Computed values

DFT (PBEsol) run on Si(110) surface with all other sites capped by H, band of the bend of SiH bonded to three Si (2 modes per cell) beside the reacting site before the step H2O(g) → OH* + H* (at two bonded surface atoms (bare Si and bare Si)), slab model with a cell area of 1.3 nm² (remark: not checked against measurements) finished: out-of-plane IR intensity per cell = 0.8 km/mol
DFT (PBEsol) run on alpha-cristobalite SiO2 (101) surface carrying 4.9 × 10¹⁴ single silanols/cm², band of the antisymmetric deformation of CH3 bonded to C (mixed with the scissor of CH2 bonded to C and N; 4 modes per cell) at the reacting site after the step O-SiMe3* + SiH2(NEt2)2 → O-SiH2(NEt2)* + SiMe3(NEt2) (earlier: SiMe3(NMe2) binds at O-H and loses NMe2 as HNMe2), slab model with a cell area of 1.6 nm² (remark: not checked against measurements; the product may have lower forms; rough, from few k-points) finished: IR intensity per cell summed over both in-plane directions = 32 km/mol
r2SCAN+rVV10 run on bare Rh(111) surface, band of the antisymmetric Co-C stretch of CH bonded to two C and Co (2 modes per cell) at the reacting site after the step CoCp(CO)2 → Co(C5H5)(CO)* + CO*, slab model with a cell area of 1.0 nm² (remark: not checked against measurements; the product may have lower forms) finished: out-of-plane IR intensity per cell = 0.2 km/mol
DFT (PBEsol) run on β-Si3N4(0001) with 6.0 OH/nm² and 6.0 NH/nm², band of the bend of NH bonded to two Si (the higher in wavenumber of 2 such; one mode per cell) at the reacting site before the step O-H* + SiMe3(NMe2) → O-SiMe3* + HNMe2, slab model with a cell area of 1.5 nm² (remark: not checked against measurements) finished: out-of-plane IR intensity per cell = 9.9 km/mol
r2SCAN+rVV10 run on hydroxylated m-ZrO2(-111) (4.5 μ-OH per nm²), band of the bend of OH bonded to two Zr (the lower in wavenumber of 2 such; one mode per cell) at the reacting site before the step O-HfCl3* + H2O → O-HfCl2(OH)* + HCl (earlier: HfCl4 binds at O-H and loses Cl as HCl), slab model with a cell area of 1.3 nm² (remark: not checked against measurements) finished: out-of-plane IR intensity per cell = 15 km/mol
r2SCAN+rVV10 run on bare Mo(110) surface, band of the symmetric C-H stretch of CH3 bonded to O (one mode per cell) at the reacting site before the step OMe* + H* → MeOH (earlier: MeOH dissociates at a bond to H), slab model with a cell area of 1.1 nm² (remark: not checked against measurements) finished: out-of-plane IR intensity per cell = 18 km/mol
rev-vdW-DF2 run on clean Si0.5Ge0.5(001)-2×1, band of the Si-H stretch of SiH2 bonded to C and Si (2 modes per cell) at the reacting site after the step SiH3CH3(g) → SiH2CH3* + H* (at the two atoms of one dimer (bare Si and bare Si)), 2.5 nm² cell (remark: not checked against measurements; the product may have lower forms) finished: out-of-plane IR intensity per cell = 19 km/mol
DFT (PBEsol) run on bare Ir(111) surface, band of the C-H stretch of CH bonded to two C and Ru (the lower in wavenumber of 2 such; one mode per cell) at the reacting site after the step Ru(EtCp)2 → C14H17Ru* + H* (Ru(EtCp)2 dissociates at a C-H bond of an ethyl's CH3), slab model with a cell area of 1.0 nm² (remark: not checked against measurements; the product may have lower forms) finished: out-of-plane IR intensity per cell = 0.3 km/mol
rev-vdW-DF2 run on α-Al2O3(0001) (hydroxylated, bridging OH: 15.3 nm⁻²), band of the antisymmetric C-H stretch of CH2 bonded to two C (mixed with the symmetric C-H stretch of CH3 bonded to C; one mode per cell) at the reacting site after the step O-H* + Ru(EtCp)2 → O-Ru(EtCp)* + EtCpH, slab model with a cell area of 1.4 nm² (remark: not checked against measurements; the product may have lower forms) finished: out-of-plane IR intensity per cell = 19 km/mol
DFT (PBEsol) run on OH/H-terminated GaAs(110) (one OH on each surface Ga, one H on each surface As), band of the rock of CH3 bonded to Si (the 3rd highest in wavenumber of 3 such; one mode per cell) at the reacting site after the step O-H* + SiMe3(NMe2) → O-SiMe3* + HNMe2, slab model with a cell area of 1.4 nm² (remark: not checked against measurements; the product may have lower forms) finished: out-of-plane IR intensity per cell = 0.1 km/mol
DFT (PBEsol) run on bare Ru(0001) surface, band of the rock of CH3 bonded to C (mixed with the wag of CH2 bonded to C and Zn; the 2nd highest in wavenumber of 4 such; one mode per cell) at the reacting site before the step ZnEt* → Zn* + Et* (earlier: ZnEt2 dissociates at its bond to Et), slab model with a cell area of 1.0 nm² (remark: not checked against measurements) finished: out-of-plane IR intensity per cell = 45 km/mol
rev-vdW-DF2 run on bare Al(111) surface, band of the symmetric C-H stretch of CH2 bonded to C and Ru (2 modes per cell) at the reacting site after the step Ru(dmbd)(CO)3 → Ru(dmbd)(CO)2* + CO* (dmbd = 2,3-dimethylbutadiene), slab model with a cell area of 1.1 nm² (remark: not checked against measurements; the product may have lower forms) finished: out-of-plane IR intensity per cell = 1.8 km/mol
r2SCAN+rVV10 run on bare Cu(111) surface, band of the symmetric N-C stretch of CH3 bonded to N (one mode per cell) at the reacting site after the step SiMe3(NMe2) → SiMe3* + NMe2*, slab model with a cell area of 0.9 nm² (remark: not checked against measurements; the product may have lower forms) finished: out-of-plane IR intensity per cell = 11 km/mol
DFT (PBEsol) run on a-InGaZnO4 (6.9 OH/nm²), band of the antisymmetric deformation of CH3 bonded to C (6 modes per cell) at the reacting site before the step O-SiH2(NHtBu)* + H2O → O-SiH2(OH)* + tBuNH2 (earlier: SiH2(NHtBu)2 binds at O-H and loses NHtBu as tBuNH2), slab model with a cell area of 1.2 nm² (remark: not checked against measurements; one small patch, and a learned potential made the glass; rough, from few k-points) finished: IR intensity per cell summed over both in-plane directions = 14 km/mol
DFT (PBEsol) run on aminated monoclinic HfO2(001), with 3.8 bridging NH2 and 3.8 bridging OH per nm², band of the antisymmetric Hf-O stretch of OH bonded to two Hf (4 modes per cell), 1.1 nm² cell (remark: not checked against measurements; less sure, as it couples to atoms that were held; rough, from few k-points) finished: IR intensity per cell summed over both in-plane directions = 1600 km/mol
DFT (PBEsol) run on AlN(10-10), with one OH on each top Al and one H on each top N, band of the Si-O stretch of O bonded to Al and Si (mixed with the Al-O stretch of O bonded to Al and Si; one mode per cell) at the reacting site after the step O-H* + SiMe3(NMe2) → O-SiMe3* + HNMe2, 0.9 nm² cell (remark: not checked against measurements; the product may have lower forms; rough, from few k-points) finished: IR intensity per cell summed over both in-plane directions = 6.2 km/mol